α-cristobalite SiO2(101) with 4.9 single silanols per nm², band of the O-H stretch of weakly hydrogen-bonded OH bonded to Si (the highest in wavenumber of 3 such; one mode per cell) at the reacting site after the step O-H* + HfI4 → O-HfI3* + HI, 1.6 nm² cell by rev-vdW-DF2 (remark: such values missed their lab check in r2SCAN+rVV10; the product may have lower forms) => ν̃_harm 3645 cm-1